1. TiNb3O8 (space group Immm), at 16 GPa: revPBE calculated band gap 0.00 eV